compound	symmetry	case	functional	remark	E_form [eV per atom]	experimental value
Zn2Ge2As3P	C2	-	r2SCAN	-	-0.24	-
Hf3ZrAl4N8	P-3m1	-	PBEsol	doubtful: it includes the strain energy of another functional's geometry	-1.51	-
normal spinel Mg2SnO4	Fd-3m	-	PBE	-	-2.26	-
MgCd3O4	Pm-3m	-	PBEsol	-	-1.43	-
CsRb3Au4	Im-3m	-	r2SCAN	-	-0.32	-
Sb4Se3Te3	C2/m	-	r2SCAN+D3(BJ)	doubtful: it includes the strain energy of another functional's geometry	-0.18	-
tetragonal AgGaS2	-	-	PW91	doubtful: it includes the strain energy of another functional's geometry	-0.53	formation enthalpy -302.8 kJ/mol (298 K, EMF)
Ru2Pt	Immm	-	r2SCAN	-	0.01	-
In4GaSb4As	Imm2	-	LDA	-	-0.12	-
Y2AlSi2	Immm	-	MACE-MPA-0 (machine-learned potential)	-	-0.74	-
Sn8Se3S5	Cm	-	rev-vdW-DF2	-	-0.55	-
Si2CGe	R3m	-	PBE+D3(BJ)	doubtful: it includes the strain energy of another functional's geometry	0.32	-
Al5GaN6	P31m	-	PBE+D3	doubtful: it includes the strain energy of another functional's geometry	-1.33	-
ScInAlN3	P3m1	-	PBEsol	-	-1.01	-
naquite (FeSi)	-	-	r2SCAN	doubtful	-0.28	formation enthalpy -19.2 kcal/mol (298 K, listed as formation energy)
SnCuO2	Cm	two-dimensional crystal, 1L	PBE+rVV10L	doubtful: it includes the strain energy of another functional's geometry	-0.80	-
Bi4Sb4Te5Se7	P2/m	-	RPBE+D3	doubtful: it includes the strain energy of another functional's geometry	-0.27	-
K2MgZnF6	Fm-3m	-	r2SCAN	doubtful: it includes the strain energy of another functional's geometry	-3.19	-
TiMo3S6Se2	Cm	-	PET-MAD-S 1.6+D3(BJ) (machine-learned potential)	-	-1.07	-
Al3PAs2	P3m1	-	SCAN	doubtful: it includes the strain energy of another functional's geometry	-0.65	-
AgCuIn4	I422	-	AM05	doubtful: it includes the strain energy of another functional's geometry	0.01	-
HfZr2TiO8	Cmm2	-	rSCAN	doubtful: it includes the strain energy of another functional's geometry	-3.68	-
HfSTe	P3m1	two-dimensional crystal, 1L	PET-OMAD-S (machine-learned potential)	doubtful: it includes the strain energy of another functional's geometry	-1.20	-
MgCdSe2	Pmn21	-	PET-OMat-S (machine-learned potential)	-	-0.94	-